Electrons in the conduction band of BaSeF6 (R-3m) was studied in r2SCAN+SOC, where its S at carrier concentration 1e+18 cm⁻³ and T = 300 K equals -707 μV/K, its S at carrier concentration 1e+19 cm⁻³ and T = 300 K equals -509 μV/K, its S at carrier concentration 1e+20 cm⁻³ and T = 300 K equals -314 μV/K and its S at carrier concentration 1e+21 cm⁻³ and T = 300 K equals -136 μV/K.
Within HSE06+SOC, electrons in the conduction band of Na2PdH2 (I4/mmm) is found to have a S at carrier concentration 1e+18 cm⁻³ and T = 300 K of -31 μV/K, a S at carrier concentration 1e+19 cm⁻³ and T = 300 K of -31 μV/K, a S at carrier concentration 1e+20 cm⁻³ and T = 300 K of -33 μV/K and a S at carrier concentration 1e+21 cm⁻³ and T = 300 K of -22 μV/K.
Within DFT-HSE06, hole transport in neodymium antimonide (NdSb) (Fm-3m) is found to have a S at carrier concentration 1e+18 cm⁻³ and T = 300 K of -3 μV/K, a S at carrier concentration 1e+19 cm⁻³ and T = 300 K of -3 μV/K, a S at carrier concentration 1e+20 cm⁻³ and T = 300 K of -3 μV/K and a S at carrier concentration 1e+21 cm⁻³ and T = 300 K of 7 μV/K.
Within HSE06+SOC, hole transport in TeSe2 (P21) is found to have a S at carrier concentration 1e+18 cm⁻³ and T = 300 K of 454 μV/K, a S at carrier concentration 1e+19 cm⁻³ and T = 300 K of 263 μV/K, a S at carrier concentration 1e+20 cm⁻³ and T = 300 K of 124 μV/K and a S at carrier concentration 1e+21 cm⁻³ and T = 300 K of 30 μV/K.
Within HSE06+SOC, hole transport in Ba2CaIn2O6 (I4/mmm) is found to have a S at carrier concentration 1e+18 cm⁻³ and T = 300 K of 532 μV/K, a S at carrier concentration 1e+19 cm⁻³ and T = 300 K of 335 μV/K, a S at carrier concentration 1e+20 cm⁻³ and T = 300 K of 147 μV/K and a S at carrier concentration 1e+21 cm⁻³ and T = 300 K of 36 μV/K.
Within r2SCAN+SOC, electrons in BaMgGe (P4/nmm) (remark: The undoped crystal's own electrons and holes change the coefficient by 10 μV/K or more up to 10²⁰ per cm³ at 300 K, up to 10²⁰ at 600 K and up to 10²⁰ at 900 K, and the second set's often at heavier doping and lower temperature too. Those values, of which some even have their sign reversed, hang on the overlap, and on giving electrons and holes the same relaxation time. r2SCAN can close a real gap. HSE06 gives these bands no gap) is found to have a S at carrier concentration 1e+18 cm⁻³ and T = 300 K of 14 μV/K, a S at carrier concentration 1e+19 cm⁻³ and T = 300 K of 14 μV/K, a S at carrier concentration 1e+20 cm⁻³ and T = 300 K of 11 μV/K and a S at carrier concentration 1e+21 cm⁻³ and T = 300 K of -18 μV/K.
Hole transport in Ba3Sc2F12 (P4/mbm) was studied in HSE06+SOC (remark: The holes are so heavy that they may hop rather than move in bands, which the calculation assumes), where its S at carrier concentration 1e+18 cm⁻³ and T = 300 K equals 694 μV/K, its S at carrier concentration 1e+19 cm⁻³ and T = 300 K equals 496 μV/K, its S at carrier concentration 1e+20 cm⁻³ and T = 300 K equals 302 μV/K and its S at carrier concentration 1e+21 cm⁻³ and T = 300 K equals 132 μV/K.
Electrons in BaLaAgS3 (Cmcm) was studied in HSE06+SOC, where its S at carrier concentration 1e+18 cm⁻³ and T = 300 K equals -458 μV/K, its S at carrier concentration 1e+19 cm⁻³ and T = 300 K equals -264 μV/K, its S at carrier concentration 1e+20 cm⁻³ and T = 300 K equals -99 μV/K and its S at carrier concentration 1e+21 cm⁻³ and T = 300 K equals -25 μV/K.
Within r2SCAN+SOC, hole transport in Sm(OH)2Cl (Pnma) is found to have a S at carrier concentration 1e+18 cm⁻³ and T = 300 K of 584 μV/K, a S at carrier concentration 1e+19 cm⁻³ and T = 300 K of 387 μV/K, a S at carrier concentration 1e+20 cm⁻³ and T = 300 K of 204 μV/K and a S at carrier concentration 1e+21 cm⁻³ and T = 300 K of 80 μV/K.
Within r2SCAN+SOC, hole transport in Ba2MgB6O12 (R-3) is found to have a S at carrier concentration 1e+18 cm⁻³ and T = 300 K of 732 μV/K, a S at carrier concentration 1e+19 cm⁻³ and T = 300 K of 534 μV/K, a S at carrier concentration 1e+20 cm⁻³ and T = 300 K of 335 μV/K and a S at carrier concentration 1e+21 cm⁻³ and T = 300 K of 134 μV/K.
Within r2SCAN+SOC, hole transport in Rh2UO6 (P42/mnm) (remark: The undoped crystal's own electrons and holes change the coefficient by 10 μV/K or more up to 10¹⁹ per cm³ at 600 K and up to 10²⁰ at 900 K, and the second set's often at heavier doping and lower temperature too. Those values hang on the gap, and on giving electrons and holes the same relaxation time. r2SCAN usually makes a gap too narrow. HSE06 gives these bands a gap of 1.95 eV) is found to have a S at carrier concentration 1e+18 cm⁻³ and T = 300 K of 692 μV/K, a S at carrier concentration 1e+19 cm⁻³ and T = 300 K of 494 μV/K, a S at carrier concentration 1e+20 cm⁻³ and T = 300 K of 300 μV/K and a S at carrier concentration 1e+21 cm⁻³ and T = 300 K of 131 μV/K.
Electrons in the conduction band of CdPdF6 (R-3) was studied in HSE06+SOC, where its S at carrier concentration 1e+18 cm⁻³ and T = 300 K equals -735 μV/K, its S at carrier concentration 1e+19 cm⁻³ and T = 300 K equals -537 μV/K, its S at carrier concentration 1e+20 cm⁻³ and T = 300 K equals -339 μV/K and its S at carrier concentration 1e+21 cm⁻³ and T = 300 K equals -152 μV/K.
Electrons in the conduction band of cotunnite-type lead fluoride was studied in r2SCAN+SOC, where its S at carrier concentration 1e+18 cm⁻³ and T = 300 K equals -534 μV/K, its S at carrier concentration 1e+19 cm⁻³ and T = 300 K equals -340 μV/K, its S at carrier concentration 1e+20 cm⁻³ and T = 300 K equals -178 μV/K and its S at carrier concentration 1e+21 cm⁻³ and T = 300 K equals -90 μV/K.
Electrons in the conduction band of Y4Hf3O12 (P-1) was studied in HSE06+SOC, where its S at carrier concentration 1e+18 cm⁻³ and T = 300 K equals -524 μV/K, its S at carrier concentration 1e+19 cm⁻³ and T = 300 K equals -330 μV/K, its S at carrier concentration 1e+20 cm⁻³ and T = 300 K equals -165 μV/K and its S at carrier concentration 1e+21 cm⁻³ and T = 300 K equals -60 μV/K.
Within r2SCAN+SOC, electrons in the conduction band of cubic titanium disulfide (Fd-3m) (remark: The undoped crystal's own electrons and holes change the coefficient by 10 μV/K or more up to 10¹⁹ per cm³ at 300 K, up to 10²⁰ at 600 K and up to 10²⁰ at 900 K, and the second set's often at heavier doping and lower temperature too. Those values, of which some even have their sign reversed, hang on the gap, and on giving electrons and holes the same relaxation time. r2SCAN usually makes a gap too narrow. HSE06 gives these bands a gap of 0.23 eV) is found to have a S at carrier concentration 1e+18 cm⁻³ and T = 300 K of -19 μV/K, a S at carrier concentration 1e+19 cm⁻³ and T = 300 K of -55 μV/K, a S at carrier concentration 1e+20 cm⁻³ and T = 300 K of -80 μV/K and a S at carrier concentration 1e+21 cm⁻³ and T = 300 K of -34 μV/K.
Within r2SCAN+SOC, holes in Ca2HfSnO6 (P21/c) is found to have a S at carrier concentration 1e+18 cm⁻³ and T = 300 K of 778 μV/K, a S at carrier concentration 1e+19 cm⁻³ and T = 300 K of 580 μV/K, a S at carrier concentration 1e+20 cm⁻³ and T = 300 K of 382 μV/K and a S at carrier concentration 1e+21 cm⁻³ and T = 300 K of 193 μV/K.
Holes in ThRhSb (F-43m) was studied in r2SCAN+SOC (remark: The undoped crystal's own electrons and holes change the coefficient by 10 μV/K or more up to 10¹⁹ per cm³ at 900 K, and the second set's often at heavier doping and lower temperature too. Those values hang on the gap, and on giving electrons and holes the same relaxation time. HSE06 gives these bands a gap of 1.15 eV), where its S at carrier concentration 1e+18 cm⁻³ and T = 300 K equals 557 μV/K, its S at carrier concentration 1e+19 cm⁻³ and T = 300 K equals 364 μV/K, its S at carrier concentration 1e+20 cm⁻³ and T = 300 K equals 194 μV/K and its S at carrier concentration 1e+21 cm⁻³ and T = 300 K equals 84 μV/K.
Within HSE06+SOC, hole transport in antimony tetroxide (SbO2) (Pnna) is found to have a S at carrier concentration 1e+18 cm⁻³ and T = 300 K of 673 μV/K, a S at carrier concentration 1e+19 cm⁻³ and T = 300 K of 475 μV/K, a S at carrier concentration 1e+20 cm⁻³ and T = 300 K of 277 μV/K and a S at carrier concentration 1e+21 cm⁻³ and T = 300 K of 93 μV/K.
Electrons in the conduction band of ordered Ba0.5Sr1.5Si (Pmc21) was studied in r2SCAN+SOC (remark: The undoped crystal's own electrons and holes change the coefficient by 10 μV/K or more up to 10¹⁸ per cm³ at 600 K and up to 10¹⁹ at 900 K, and the second set's often at heavier doping and lower temperature too. Those values hang on the gap, and on giving electrons and holes the same relaxation time. r2SCAN usually makes a gap too narrow. HSE06 gives these bands a gap of 0.56 eV), where its S at carrier concentration 1e+18 cm⁻³ and T = 300 K equals -326 μV/K, its S at carrier concentration 1e+19 cm⁻³ and T = 300 K equals -149 μV/K and its S at carrier concentration 1e+20 cm⁻³ and T = 300 K equals -46 μV/K.
Within r2SCAN+SOC, electrons in LuCuSn (P63mc) (remark: The undoped crystal's own electrons and holes change the coefficient by 10 μV/K or more up to 10²¹ per cm³ at 300 K, up to 10²¹ at 600 K and up to 10²¹ at 900 K, and the second set's often at heavier doping and lower temperature too. Those values hang on the overlap, and on giving electrons and holes the same relaxation time. r2SCAN can close a real gap. HSE06 gives these bands no gap) is found to have a S at carrier concentration 1e+18 cm⁻³ and T = 300 K of -11 μV/K, a S at carrier concentration 1e+19 cm⁻³ and T = 300 K of -11 μV/K, a S at carrier concentration 1e+20 cm⁻³ and T = 300 K of -11 μV/K and a S at carrier concentration 1e+21 cm⁻³ and T = 300 K of -11 μV/K.
Electrons in the conduction band of LaAsO3 (P21/m) was studied in r2SCAN+SOC, where its S at carrier concentration 1e+18 cm⁻³ and T = 300 K equals -577 μV/K, its S at carrier concentration 1e+19 cm⁻³ and T = 300 K equals -380 μV/K, its S at carrier concentration 1e+20 cm⁻³ and T = 300 K equals -194 μV/K and its S at carrier concentration 1e+21 cm⁻³ and T = 300 K equals -67 μV/K.
Electrons in the conduction band of Bi4SnTe7 (P-3m1) was studied in r2SCAN+SOC (remark: The undoped crystal's own electrons and holes change the coefficient by 10 μV/K or more up to 10¹⁹ per cm³ at 300 K, up to 10²⁰ at 600 K and up to 10²⁰ at 900 K, and the second set's often at heavier doping and lower temperature too. Those values, of which some even have their sign reversed, hang on the gap, and on giving electrons and holes the same relaxation time. r2SCAN usually makes a gap too narrow. HSE06 gives these bands a gap of 0.06 eV), where its S at carrier concentration 1e+18 cm⁻³ and T = 300 K equals 64 μV/K, its S at carrier concentration 1e+19 cm⁻³ and T = 300 K equals -58 μV/K and its S at carrier concentration 1e+20 cm⁻³ and T = 300 K equals -64 μV/K.
Within r2SCAN+SOC, electrons in the conduction band of BaSnGeO5 (C2/c) is found to have a S at carrier concentration 1e+18 cm⁻³ and T = 300 K of -359 μV/K, a S at carrier concentration 1e+19 cm⁻³ and T = 300 K of -174 μV/K and a S at carrier concentration 1e+20 cm⁻³ and T = 300 K of -50 μV/K.
Holes in Ca2P2O7 (P21/c) was studied in r2SCAN+SOC (remark: The holes are so heavy that they may hop rather than move in bands, which the calculation assumes), where its S at carrier concentration 1e+18 cm⁻³ and T = 300 K equals 766 μV/K, its S at carrier concentration 1e+19 cm⁻³ and T = 300 K equals 567 μV/K, its S at carrier concentration 1e+20 cm⁻³ and T = 300 K equals 368 μV/K and its S at carrier concentration 1e+21 cm⁻³ and T = 300 K equals 166 μV/K.
Holes in CsRb2PdF5 (P4/mbm) was studied in r2SCAN+SOC (remark: The holes are so heavy that they may hop rather than move in bands, which the calculation assumes), where its S at carrier concentration 1e+18 cm⁻³ and T = 300 K equals 826 μV/K, its S at carrier concentration 1e+19 cm⁻³ and T = 300 K equals 628 μV/K, its S at carrier concentration 1e+20 cm⁻³ and T = 300 K equals 429 μV/K and its S at carrier concentration 1e+21 cm⁻³ and T = 300 K equals 228 μV/K.
Electrons in Cd2Sn2SbP3 (C2) was studied in HSE06+SOC, where its S at carrier concentration 1e+18 cm⁻³ and T = 300 K equals -170 μV/K and its S at carrier concentration 1e+19 cm⁻³ and T = 300 K equals -54 μV/K.
Electrons in the conduction band of Ca5As4 (Cmce) was studied in HSE06+SOC, where its S at carrier concentration 1e+18 cm⁻³ and T = 300 K equals -698 μV/K, its S at carrier concentration 1e+19 cm⁻³ and T = 300 K equals -500 μV/K, its S at carrier concentration 1e+20 cm⁻³ and T = 300 K equals -305 μV/K and its S at carrier concentration 1e+21 cm⁻³ and T = 300 K equals -115 μV/K.
Electrons in the conduction band of Li2CeN2 (P-3m1) was studied in r2SCAN+SOC (remark: The undoped crystal's own electrons and holes change the coefficient by 10 μV/K or more up to 10¹⁹ per cm³ at 900 K, and the second set's often at heavier doping and lower temperature too. Those values hang on the gap, and on giving electrons and holes the same relaxation time. r2SCAN usually makes a gap too narrow. HSE06 gives these bands a gap of 2.68 eV; The electrons are so heavy that they may hop rather than move in bands, which the calculation assumes), where its S at carrier concentration 1e+18 cm⁻³ and T = 300 K equals -823 μV/K, its S at carrier concentration 1e+19 cm⁻³ and T = 300 K equals -624 μV/K, its S at carrier concentration 1e+20 cm⁻³ and T = 300 K equals -426 μV/K and its S at carrier concentration 1e+21 cm⁻³ and T = 300 K equals -228 μV/K.
Within HSE06+SOC, hole transport in Ba5P4 (Cmce) is found to have a S at carrier concentration 1e+18 cm⁻³ and T = 300 K of 497 μV/K, a S at carrier concentration 1e+19 cm⁻³ and T = 300 K of 303 μV/K, a S at carrier concentration 1e+20 cm⁻³ and T = 300 K of 133 μV/K and a S at carrier concentration 1e+21 cm⁻³ and T = 300 K of 54 μV/K.
Hole transport in BaHf(PO4)2 (C2/m) was studied in HSE06+SOC, where its S at carrier concentration 1e+18 cm⁻³ and T = 300 K equals 724 μV/K, its S at carrier concentration 1e+19 cm⁻³ and T = 300 K equals 526 μV/K, its S at carrier concentration 1e+20 cm⁻³ and T = 300 K equals 328 μV/K and its S at carrier concentration 1e+21 cm⁻³ and T = 300 K equals 134 μV/K.
Electrons in the conduction band of LaCuS2 (P21/c) was studied in HSE06+SOC, where its S at carrier concentration 1e+18 cm⁻³ and T = 300 K equals -430 μV/K, its S at carrier concentration 1e+19 cm⁻³ and T = 300 K equals -238 μV/K, its S at carrier concentration 1e+20 cm⁻³ and T = 300 K equals -97 μV/K and its S at carrier concentration 1e+21 cm⁻³ and T = 300 K equals -46 μV/K.
Within HSE06+SOC, holes in rock-salt YSb (Fm-3m) is found to have a S at carrier concentration 1e+18 cm⁻³ and T = 300 K of -9 μV/K, a S at carrier concentration 1e+19 cm⁻³ and T = 300 K of -8 μV/K, a S at carrier concentration 1e+20 cm⁻³ and T = 300 K of -8 μV/K and a S at carrier concentration 1e+21 cm⁻³ and T = 300 K of 6 μV/K.